DFT results

Mg-Ni-Pt-In compound MgNiPtIn (space group F-43m, No. 216); DFT (r2SCAN); permittivity at 633 nm (ε1): -0.39; permittivity at 633 nm (ε2): 14